Computed values

With r2SCAN+D3(BJ)-ATM, we obtain for the (11-20) facet of Al3InBAs5 (R3m) (5.9 Å thick film) a calculated Eg (direct) of 0.302 eV.
Calculations on the (010) facet of VSrO3 (P2_1/m) (7.9 Å thick film) with HSE yield a specific surface energy of 0.6 J/m^2.
With GGA-PBEsol, we obtain for the (110) facet of SnInAg (F-43m) (11.7 Å thick film) a work function of 4.3 eV.
With r²SCAN, we obtain for Ga3InPdSr (Cmcm) (remark: doubtful: the cell and its end members may not have kept one structure) an enthalpy of mixing ΔH_mix from the Cmcm end members SrPdIn4 and SrPdGa4 of 10.98 meV atom⁻¹.
Calculations on the neutral V_Al defect (site 5 of 8) in Al8PAs3Sb4 (Pm) (relative to the pure elements, supercell of 32 atoms) with vdW-DF-cx (remark: doubtful: it includes the strain energy of another functional's geometry) yield a ΔEf of 2.3 eV.
Calculations on Ni4NbTa3 (I4mm) with RPA@r2SCAN yield a ΔEf of -0.2 eV atom⁻¹.
Calculations on the (001) surface of SrGeSe3 (C2/m) (18.8 Å film) with HSE yield a calculated Eg (direct) of 2.476 eV.
Calculations on Tl4CdHgSi2Te8 (P-42m) with PET-OMat-S (machine-learned potential) yield a Γ-point frequency of the computational cell's topmost phonon branch of 333.7 cm-1 and an enthalpy of mixing ΔH_mix from the I-42m end members Tl2HgSiTe4 and Tl2CdSiTe4 of -0.046 meV atom⁻¹.
With PET-MAD-S 1.6 (machine-learned potential), we obtain for Hg3Cd2S2Se3 (Cm) a ΔEf of -0.5 eV atom⁻¹.
With r²SCAN, we obtain for PdCo2Si2 (P4/mbm) a volume of 12 Å³/atom.
Calculations on Pt28BiSi41 (P-6) with r2SCAN-L yield an electronic DOS in a window of about ±0.4 eV centered on the Fermi energy of 0.300 states/eV per atom.
Calculations on the Sb_Se defect (4-fold site) in Ag2ThRb2Se4 (C2/m) (with 8.33% antimony) with HSE (remark: doubtful: a hybrid seldom loses a moment, so this one has probably kept a false state from its start) yield a calculated widest DOS gap near the Fermi level EF of 1.161 eV, a calculated energy separation between the highest filled and lowest empty states of 0.000 eV, a M_tot per cell of 0.000 Bohr magnetons and a maximum local spin moment of 0.000 Bohr magnetons.
Calculations on the neutral H_i defect in Al2PAs (P1) (calculated in a cell of 32 atoms) with r²SCAN yield a largest displacement of a host atom of 0.548 Å.
Calculations on the Mn_Mo defect (next to 2 Cu, 8 Mo and 4 Ru) in CuRuMo2 (P4mm) (1 out of 16) with GGA-PBEsol yield a cell parameter a of 3.152 Å, a c-axis lattice parameter of 5.577 Å, an average distance from the dopant site to its 14 nearest neighbors of 2.805 Å and a ΔV_atom/V_atom of -0.762 %.
With r2SCAN+SOC, we obtain for the (11-20) facet of InPdPtLa (P-6m2) (9.2 Å thick film) (remark: doubtful: it includes the strain energy of another functional's geometry) a specific surface energy of 1.1 J/m^2.
With GGA-PBEsol, we obtain for Ti substituting for Sc (site 2 of 2) in Sc4GaN5 (I4/mmm) (1 in 20) a ΔE_sub of 0.1 eV.
Calculations on SrCa3Ag3Pd (Pmm2) with GGA-PBEsol (remark: doubtful) yield an enthalpy of mixing ΔH_mix from the P4/mmm end members SrCa3Pd4 and SrCa3Ag4 of -4.050 meV atom⁻¹.
With r²SCAN, we obtain for In6AlGa3P10 (Pm) a ΔEf of -0.4 eV atom⁻¹.
Calculations on the (100) surface of AuAg2Sn (I-4m2) (4.3 Å film) with r²SCAN (remark: doubtful) yield an electronic DOS in a window of about ±0.2 eV centered on the Fermi energy of 0.312 states/eV per atom.
With r²SCAN, we obtain for the neutral V_O defect (site 1 of 2) in YGe2TaO8 (I-4m2) (relative to the pure elements, supercell of 36 atoms) a ΔEf of 3.8 eV.
With rev-vdW-DF2, we obtain for the (010) facet of LuRb3F6 (C2/m) (6.6 Å thick film) (remark: doubtful: it includes the strain energy of another functional's geometry) a specific surface energy of 0.3 J/m^2.
With HSE, we obtain for the neutral B_i defect in RhHfAs (Pnma) (calculated in a cell of 24 atoms) an electronic DOS in a window of about ±0.4 eV centered on the Fermi energy of 0.263 states/eV per atom.
Calculations on a neutral C vacancy (site 1 of 2) in Ti5Ru2C3 (R-3m) (40-atom cell) with r2SCAN+SOC yield an electronic DOS in a window of about ±0.4 eV centered on the Fermi energy of 0.555 states/eV per atom.
With r²SCAN, we obtain for the (100) facet of IrRuCaSi2 (I-4m2) (6.2 Å thick film) a work function of 4.3 eV.
Calculations on the (100) facet of In3Ni (P4_2/mnm) (10.1 Å thick film) with vdW-DF-cx yield an electronic DOS in a window of about ±0.2 eV centered on the Fermi energy of 0.553 states/eV per atom.
With RPA@r2SCAN, we obtain for Si3GeC2 (Cmc2_1) an enthalpy of mixing ΔH_mix from the P63mc end members SiC and SiGe of 245.5 meV atom⁻¹.
Calculations on the (010) facet of silver gallium oxide (Pna2_1) (3.5 Å thick film) with PET-MAD-S 1.6 (machine-learned potential) yield a specific surface energy of 1.1 J/m^2.
Calculations on the Pb_Nb defect in W2NbTa (F-43m) (1 out of 8) with vdW-DF-cx (remark: doubtful: it includes the strain energy of another functional's geometry) yield a ΔE_sub of 2.9 eV.
With SevenNet-0 (machine-learned potential), we obtain for Rh3Ru (P4/mmm) a ΔEf of 0.0 eV atom⁻¹.
Calculations on AcNa2KI6 (R3) with r²SCAN yield a cell parameter a of 8.284 Å and a c-axis lattice parameter of 22.59 Å.
With AM05, we obtain for the Ta_Ca defect in Sn2Rh3Ca (P6mm) (1 out of 6) (remark: doubtful: it includes the strain energy of another functional's geometry) a ΔE_sub of 1.8 eV.
Calculations on the (110) surface of Ni2VP3 (Pmc21) (9.0 Å film) with r²SCAN yield an electronic DOS in a window of about ±0.2 eV centered on the Fermi energy of 0.494 states/eV per atom.